Formula  Space group  System  Method  Result  expt.
Lu2Ga2SiGe3O14  C2/m  -  r2SCAN+D3(BJ)  formation energy -2.48 eV/atom  -
MgIn2GeN4  I-4  on the lattice of MgGa2GeN4  r2SCAN  calculated smallest direct gap 2.036 eV  -
ZnMnF6  R-3  on the lattice of ZnIrF6  WC  net magnetic moment 0.38 μB/atom  unstrained ZnMnF6 (LiSbF6 type, R-3): saturation moment per atom 0.359 μB (4.2 K, magnetization vs 1/H)
monoclinic zirconium niobium carbide Zr$_3$Nb$_3$C$_4$  C2, #5  -  r2SCAN  formation energy -0.69 eV/atom  -